Calculated properties

| crystal | space group | case | method | V/N [Å³/atom] |
|---|---|---|---|---|
| Gd₂C | No. 166 | - | MACE-MPA-0 (machine-learned potential) | 23.7 |
| GeSi₅ | No. 156 | uniaxially strained by -2.4% along [11-20] | Tersoff (force field) | 20.2 |
| VPd₅ | No. 65 | biaxially strained by -1.6% in the (100) plane | PET-OMat-S (machine-learned potential) | 14.7 |
| CoCu₄Al₂ | No. 107 | - | EAM (force field) | 13.2 |